tetragonal Mg<sub>3</sub>Te<sub>4</sub>Zn [I-42m]
functional: DFT (r2SCAN)
static dielectric constant κ: 8.0

rhombohedral Al<sub>5</sub>As<sub>7</sub>Ga<sub>2</sub> [R3m]
functional: DFT (r2SCAN)
E<sub>form</sub>: -0.58 eV/atom

monoclinic BiLaNa<sub>2</sub>STe<sub>3</sub> [Pm]
functional: DFT (r2SCAN)
CBM effective mass: 0.29 mₑ

4H-Ge [P63/mmc], -2.4% uniaxial strain along [11-20]
functional: PET-OMat-S (machine-learned potential)
minimum optical phonon frequency ω<sub>min</sub> at the Γ point (imaginary modes negative): 45.91 cm-1

orthorhombic K<sub>2</sub>Rb<sub>2</sub>SSe [Pmn2<sub>1</sub>], (010) in-plane biaxial strain of +1%
functional: PET-OMat-S (machine-learned potential)
atomic volume: 36.0 Å³/atom

tetragonal AsZr<sub>2</sub> [I4/mmm]
functional: DFT (r2SCAN)
remark: without LO-TO splitting
highest-frequency Γ mode without LO–TO splitting: 280 cm-1

tetragonal HfMgPd<sub>2</sub> [P4/mmm]
functional: HSEsol
atomic volume: 17.1 Å³/atom

tetragonal Au<sub>3</sub>Er<sub>4</sub>Li [P4/mmm]
functional: DFT (PBEsol)
remark: not the ground state
net magnetization: 1.26 μB per atom

monoclinic Al<sub>4</sub>N<sub>3</sub>P [Pm]
functional: PBEsol+D3(BJ)
calculated bandgap energy: 0.51 eV

tetragonal Br<sub>2</sub>CsF<sub>2</sub>Rb [I4mm], under 3 GPa pressure
functional: DFT (r2SCAN)
static dielectric constant κ: 7.0

orthorhombic Al<sub>2</sub>CuRu [Cmmm]
functional: r2SCAN+rVV10
E<sub>form</sub>: -0.56 eV/atom

monoclinic Sb<sub>2</sub>Se<sub>2</sub>Sn<sub>2</sub>Te<sub>3</sub> [Cm]
functional: MACE-MPA-0 (machine-learned potential)
Γ-point frequency of the computational cell's topmost phonon branch: 149.9 cm-1